DFT results

1. LaTeO4F (C2/m): PBE0 theoretical max. energy gap near EF 5.915 eV, theoretical energy gap between occupied and unoccupied states 5.915 eV
2. TiHf2NbO8 (Cmmm): r2SCAN meta-GGA lattice parameter along the a axis 6.700 Å, b 6.785 Å, unit-cell edge length c 6.321 Å, theoretical density 7.232 g/cc, ⟨dNN⟩ 2.007 Å, shortest interatomic distance d_min 1.992 Å
3. BaYB12 (Fm-3m), barium-site potassium, 1 in 4: r2SCAN meta-GGA DOS near EF (about ±0.4 eV) 0.062 states/eV per atom
4. Ca2Pd3Zn (R-3m): HISS DOS near EF (about ±0.4 eV) 0.261 states/eV per atom
5. SrZn2Al5 (Immm), (100) surface, 10.4 Å film: HSE06 hybrid DFT (remark: doubtful: it includes the strain energy of another functional's geometry) surface energy per unit area 0.73 J/m^2
6. BeZnS2 (Pmn21): r2SCAN meta-GGA formation energy -1.08 eV per atom
7. MgSc5Zn4 (P4/mmm), Ta substituting for Sc (site 3 of 3), 1 in 20: r2SCAN meta-GGA lattice parameter along the a axis 3.331 Å, unit-cell edge length c 17.29 Å, average distance from the dopant site to its 13 nearest neighbors 3.067 Å, atomic volume change ΔΩ/Ω0 -1.498 %
8. Sc2ZrNi4Si4 (Immm), silicon-site germanium (9-fold site), 12.5% Ge: rSCAN DOS near EF (about ±0.4 eV) 0.485 states/eV per atom
9. gadolinium monosilicide (010) surface (Pnma), 7.7 Å film: r2SCAN meta-GGA work function 3.28 eV
10. PtNi5Al6 (010) surface (Cmmm), 6.2 Å film: DFT (PBEsol) surface energy per unit area 1.79 J/m^2
11. Hf2TaSe4Te2 (C2/m): SCAN+rVV10 DOS near EF (about ±0.2 eV) 0.344 states/eV per atom
12. SrTl2O2 (R-3m), two-dimensional crystal, 2 layers: r2SCAN+D4 IP 5.20 eV
13. PdAuSnSb, film with its surfaces parallel to the (11-20) planes, about 8 Å thick, with In for the outermost Sn: DFT (PBEsol) work function 4.51 eV
14. lanthanum yttriate (P-6m2), lanthanum-site barium, 1 in 6: r2SCAN meta-GGA lattice parameter along the a axis 6.204 Å, unit-cell edge length c 3.167 Å, average distance from the dopant site to its 6 nearest neighbors 2.584 Å, atomic volume change ΔΩ/Ω0 2.085 %
15. ordered Sn0.25Ge0.25Si0.5O2 (P2/m), tin-site antimony, 1 in 4: r2SCAN meta-GGA (remark: doubtful) substitution energy 3.05 eV
16. Hf4ZrCu (P4/mmm), zirconium-site titanium, 1 in 4: r2SCAN meta-GGA substitution energy 0.24 eV